Formula  Symmetry  Functional  Result
orthorhombic La$_{2}$GeSi  Amm2  DFT-r2SCAN  E$_{f}$ -0.86 eV/atom
CsK3I4  P2/c  r2SCAN+rVV10  energy above hull (E$_{hull}$) 21 meV per atom; E$_{coh}$ per atom 2.87 eV/atom; calculated density 3.39 g/cm³; SOC-corrected formation energy -1.685 eV/atom
orthorhombic Cu$_{2}$AsSe$_{2}$S  Cmc2$_{1}$  DFT-r2SCAN  elastic stiffness constant C$_{44}$ 6.5 GPa; elastic stiffness constant C$_{55}$ 20.7 GPa; elastic stiffness constant C$_{66}$ 7.0 GPa
monoclinic titanium tungsten boride (Ti$_{3}$WB$_{4}$)  Pm  DFT-r2SCAN  elastic stiffness constant C$_{11}$ 496 GPa; elastic stiffness constant C$_{12}$ 111 GPa; elastic stiffness constant C$_{13}$ 128 GPa; elastic stiffness constant C$_{22}$ 553 GPa; elastic stiffness constant C$_{23}$ 132 GPa; elastic stiffness constant C$_{33}$ 486 GPa
rhombohedral Tl$_{2}$MnTe$_{3}$O$_{12}$  R$\bar{3}$m  DFT-r2SCAN  electron effective mass 1.10 mₑ
SrPt3Ge  I4mm  DFT-r2SCAN  Ge quadrupolar coupling magnitude 46.7 MHz; highest NQR transition frequency for Ge 7.78 MHz
tetragonal La$_{2}$Ag$_{4}$InAl$_{3}$ intermetallic  P$\bar{4}$m2  DFT-r2SCAN  per-atom electron population of the occupied La(5d) states 2.1; centre of gravity of the occupied La 5d states with respect to the Fermi energy -1.89 eV; per-atom electron population of the occupied La(4f) states 0.1; centre of gravity of the occupied La 4f states with respect to the Fermi energy -1.53 eV; per-atom electron population of the occupied Ag(4d) states 9.7; centre of gravity of the occupied Ag 4d states with respect to the Fermi energy -5.34 eV
triclinic C$_{11}$H$_{15}$N$_{5}$OS$_{2}$  P$\bar{1}$  r2SCAN+rVV10  per-atom electron population of the occupied C(2p) states 2.7; VBM-referenced center of mass of the occupied C 2p partial DOS -4.79 eV; per-atom electron population of the occupied H(1s) states 0.7; VBM-referenced center of mass of the occupied H 1s partial DOS -5.21 eV; per-atom electron population of the occupied O(2p) states 4.6; VBM-referenced center of mass of the occupied O 2p partial DOS -3.40 eV
monoclinic C$_{9}$H$_{8}$O$_{2}$S  P2$_{1}$  r2SCAN+rVV10  E$_{f}$ -0.07 eV/atom
tetragonal Y$_{2}$Pd$_{3}$ZnGa$_{4}$ intermetallic  P$\bar{4}$m2  DFT-r2SCAN  spectral width of the indefinite-permittivity range 0.00 eV; avg. Im ε$_{inter}$ for λ from 800 to 2500 nm 36
tetragonal Rb$_{2}$CdSiTe$_{4}$  I$\bar{4}$2m  r2SCAN+rVV10 shifted to the HSE06 gap  calculated offset of the absorption onset above the band gap 0.66 eV; threshold energy for direct absorption of 10 per micrometer 2.96 eV; α$_{direct}$ at λ = 589 nm 0.0070 per μm; ideal solar conversion efficiency of a 0.5 micron thick PV cell without phonon-assisted absorption 10.7 %
BaGeSe3  P21/c  r2SCAN+rVV10  density of states effective mass for electrons 2.9 mₑ; effective density of states in the conduction band at 300 K 1.2e+20 per cm³; energy separation between the two lowest conduction bands 0.06 eV; m$_{h}$* 1.1 mₑ; valence-band density-of-states effective mass 2.6 mₑ; effective valence band density of states (300 K) 1e+20 per cm³